Calculated properties

Calculations on Si–H bond cleavage in SiF$_{3}$-H by HF in aqueous solution (3 additional explicit water molecules, 1 M etchant, associative mechanism) with ωB97M-V/SMD//B3LYP-D4 (remark: this method missed its lab check) yield an electronic energy of the pre-reaction complex with respect to the separated reactants of -16.6 kJ mol⁻¹, an electronic energy of TS1 (Si–F bond formation and 2 H transfers) relative to the separated reactants of -17.8 kJ mol⁻¹, an electronic energy change from the separated reactants to the first intermediate (adduct) of -58.6 kJ mol⁻¹, an electronic energy of the second transition state (formation of the Si–O bond) with respect to the isolated reactants of -28.8 kJ mol⁻¹, an electronic energy of the adduct intermediate IM2 with respect to the separated reactants of -42.2 kJ mol⁻¹ and an electronic energy of the third transition state relative to the separated reactants (Si-H breaks and H transfer) of -12.6 kJ/mol.

Calculations on the aqueous cleavage of the Si-O bond of Si(OH)2-O in the ring Si(OH)2O(Si(OH)2O)3 (a cluster model of SiO2) by HF (3 additional explicit water molecules, 1 M etchant, associative mechanism) with ωB97M-V/SMD//B3LYP-D4 (remark: this method missed its lab check) yield an electronic energy of the pre-reaction complex with respect to the separated reactants of -59.5 kJ mol⁻¹, an E$_{el}$(TS1) − E$_{el}$(separated reactants) for Si–F bond formation with H transfer of -18.6 kJ mol⁻¹, an electronic energy change from the separated reactants to the first intermediate (adduct) of -62.4 kJ mol⁻¹, a ΔE(TS2, H transfer) relative to separated reactants of -35.5 kJ mol⁻¹, an electronic energy of the adduct intermediate IM2 with respect to the separated reactants of -41.0 kJ mol⁻¹ and an electronic energy of TS3 (H transfer) relative to the separated reactants of -34.0 kJ mol⁻¹.

Calculations on the reaction of H$_{3}$PO$_{4}$ with TiF$_{3}$–OTi(OH)$_{3}$ (model compound for TiO$_{2}$) that cleaves the Ti–O linkage in aqueous solution (3 extra explicit H2O, [etchant] = 1 M, incoming ligand coordinates to the metal first) with ωB97M-V/SMD//B3LYP-D4 (remark: this method missed its lab check; includes the metal's uptake of water; the metal may hold too few waters; forms with a further bridge, which can be much lower, were left out) yield an electronic energy of the pre-reaction complex with respect to the separated reactants of -89.2 kJ mol⁻¹, an E$_{el}$(TS1) − E$_{el}$(separated reactants) for Ti–O bond formation with H transfer of -78.1 kJ mol⁻¹, an electronic energy ΔE of intermediate 1 (bond unbroken, new ligand other than H₂O on the metal centre) with respect to the free reactants of -111.5 kJ mol⁻¹, a ΔE(TS2, H transfer) relative to separated reactants of -94.6 kJ mol⁻¹, an electronic energy ΔE of intermediate 2 measured from the isolated reactants, with the bond retained and a new non-aqua ligand on the metal of -109.8 kJ mol⁻¹ and an electronic energy of TS3 (Ti-O bond cleavage) relative to the separated reactants of -69.2 kJ mol⁻¹.

With ωB97M-V/SMD//B3LYP-D4, we obtain for F⁻-induced Si–Si bond scission in the silicon model cluster Si(OH)$_{3}$–SiH$_{3}$ in water (1 further explicit water, etchant at 1 mol/L, associative path) (remark: this method missed its lab check; with so few waters the separated reactants lie too high, so the etchant seems too reactive) an electronic energy of the pre-reaction complex with respect to the separated reactants of -61.9 kJ mol⁻¹, an E$_{el}$(TS1, Si-F formation) − E$_{el}$(separated reactants) of -52.1 kJ mol⁻¹, an electronic energy of the adduct intermediate relative to the separated reactants of -66.5 kJ mol⁻¹, an electronic energy of the second transition state relative to the separated reactants (Si-Si breaks and H transfer) of -39.2 kJ/mol and an electronic energy of the exit-channel complex relative to the separated-reactant asymptote of -169.7 kJ mol⁻¹.